{"formula": "monoclinic HfO2", "sg": "P21/c", "case": "Si on Hf's site next to a vacancy of O, on the O site with 3 Hf neighbours at a mean 2.08 Å, net spin 1 μB at charge +1 and 0 μB at charge 0, in a metastable form at charge 0", "xc": "HSE", "remark": "one charge is never the lowest (negative U); the host also self-traps holes; such energies were too low in their lab check", "vertical photoluminescence energy for hole capture at charge 0 [eV]": 2.78, "vertical excitation energy from the VBM to the defect level, initial charge state +1 [eV]": 5.68}
{"formula": "silylated SiO2 (α-cristobalite, (101) face) with 2.4 –OSi(CH₃)₃ and 2.4 residual OH per nm²", "case": "N atom (in a molecule with no bond to the surface; bonded to C and N; accepting an H bond from O) of intact adsorbed 1,2,4-triazole, coverage = 0.61/nm2", "xc": "PBEsol ΔSCF on r²SCAN+rVV10 geometries", "remark": "its lab check passed, but had no case like this; one of several forms of this termination", "N 1s BE (vs. E_vac of the adsorbate-free surface, one-point calibration to experiment) [eV]": 404.98}